Simulation summary

Within r²SCAN, Ru on In's site in InAl3As4 [P-43m] (an ordered alloy) is found to have a net atomic charge of Ru from Bader analysis, defect charge state +1 of 0.17 e, a net atomic charge of Ru from Bader analysis, defect charge state 0 of 0.16 e, a net atomic charge of Ru from Bader analysis, defect charge state -1 of 0.13 e and a net atomic charge of Ru from Bader analysis, defect charge state -2 of 0.06 e.